LDA gives Cd2SiF8 in #12 a calculated band-gap energy of 3.67 eV.
MACE-MPA-0 (machine-learned potential) gives substitutional Ru on the Ti site in A15 Ti3Au (1/24 substitution) a ΔE_sub of -0.42 eV.
PET-OMat-S (machine-learned potential) predicts that full-Heusler Ba2AuSb has a volume of 36.2 A^3/atom.
EV93 predicts that substitutional F on the O site in CaWO4 in #141 (1/24 substitution) has a net spin magnetization integrated over the cell of 1.001 Bohr magnetons.
PBEsol gives Ge5Si4C in #44 a DOS within ~0.4 eV of E_F of 0.102 states/eV per atom.
MVS predicts that a (010) film of Ti3V2C5 (about 8 Å thick) has an electron work function of 4.18 eV.
r2SCAN predicts that the neutral La self-interstitial in La2Se3 in #11 (periodic cell with 30 atoms) has a largest displacement of a host atom of 0.483 Å.
HISS gives the (100) surface of SrNbO3 in Pnma (11.3 Å film) a calculated band-gap energy of 0.00 eV.
PBEsol gives a neutral Ru-on-Se antisite defect in RuSe2 in #205 (supercell size: 24 atoms, chemical potential limit: Se-rich) a formation enthalpy of 5.22 eV.
N12 predicts that substitutional Zn on the Nb site in NbAu2 in #191 (1/9 substitution) (remark: doubtful) has a ΔE_sub of 0.91 eV.
r2SCAN+D3(BJ)-ATM predicts that a neutral N vacancy (site 3 of 5) in Ga8N7P in Cm (32-atom cell, from the pure elements) has a formation enthalpy of 3.51 eV.
HSE06 predicts that a neutral Ga monovacancy in Sc2Rh4ZnGa in #123 (vs. pure elements, 32 atoms/cell) (remark: doubtful: it includes the strain energy of another functional's geometry) has a formation enthalpy of 4.46 eV.
PBEsol gives a (010)-oriented surface of ordered Ga0.6Al0.4P0.8Sb0.2 in #8 (3.9-Å-thick slab) an ionization energy of 5.52 eV.
r2SCAN predicts that a neutral Ga-on-Sc antisite in Sc3PtGa5 in P-62m (27-atom cell) has a DOS within ~0.4 eV of E_F of 0.263 states/eV per atom.
AM05 predicts that a neutral H interstitial in TaPtSSe3 in P3m1 (24-atom cell, from the pure elements) (remark: doubtful: it includes the strain energy of another functional's geometry) has a formation enthalpy of 0.22 eV.
PBEsol predicts that a neutral Mg monovacancy in ordered Mg0.5Hg0.5S in #166 (vs. pure elements, 28 atoms/cell) has a formation enthalpy of 5.66 eV.
HISS gives ordered Mg0.25Cd0.25Zn0.5Se in #8 a calculated band-gap energy of 2.66 eV.
HSE06 predicts that a (11-20)-oriented slab of RbScS2 (about 10 Å thick, with potassium in place of the outermost rubidium) has an ionization energy of 4.97 eV.
MACE-MPA-0 (machine-learned potential) predicts that Sr2NiCu3Si2 in #156 has an elastic modulus C44 of 17.03 GPa, a polycrystalline Poisson's ratio ν (Hill average) of 0.266, a polycrystalline longitudinal sound velocity of 4.635 km s⁻¹, a shear sound speed (polycrystalline) of 2.618 km s⁻¹ and a θ_D from the mean sound velocity of 320.8 K.
PBEsol gives a (100)-oriented surface of CsLiMgS2 in #119 (4.2-Å-thick slab) a CBM depth below vacuum of 1.67 eV.
PBEsol gives substitutional Ga on the Al site (next to 1 As and 3 Sb) in ordered In0.25Al0.75As0.25Sb0.75 in #38 (1/12 substitution) a ΔE_sub of 0.10 eV.
r2SCAN gives the (001) surface of AgCu2Al in Pmmn (14.0 Å film) an electron work function of 4.35 eV.
rev-vdW-DF2 predicts that the neutral Ge self-interstitial in SnGeSi4 in #164 (periodic cell with 36 atoms) has a DOS within ~0.4 eV of E_F of 0.137 states/eV per atom.
vdW-DF3-opt1 gives the (010) surface of SrGaBi in Pnma (9.7 Å film) a CBM depth below vacuum of 3.73 eV.
r2SCAN gives a (010)-oriented surface of HfSn2SiO8 in #71 (9.8-Å-thick slab) a CBM depth below vacuum of 5.23 eV.
MS1 predicts that the neutral Y self-interstitial in YPdGa2Al4 in #123 (vs. pure elements, 32 atoms/cell) (remark: doubtful: it includes the strain energy of another functional's geometry) has a formation enthalpy of 2.64 eV.
PBEsol predicts that the (100) surface of LaRhNiP2 in P4/nmm (12.2 Å film) has a surface energy of 1.33 J/m².
r2SCAN+D3(BJ) gives PtTeSe4 in #2 a lowest zone-center optical phonon frequency (negative if imaginary) of 70.20 cm-1.
MVS gives a (001)-oriented slab of MgScPt (approximately 8 Å thick, indexed in the unit cell of the ordered structure) an electron work function of 3.43 eV.
HSE06 predicts that α-La2W2O9 has an enthalpy of formation of -2.84 eV atom⁻¹. In experiments on La2W2O9 (P-1), the formation enthalpy is -3707 kJ/mol.
r2SCAN+D3(BJ) predicts that a neutral Cu vacancy in TiRhCuAl in F-43m (32-atom cell) has a DOS within ~0.4 eV of E_F of 0.682 states/eV per atom.
PBEsol predicts that a (110)-oriented surface of Mn2FeGe in #216 (8.0-Å-thick slab) (remark: doubtful) has a surface energy of 2.64 J/m².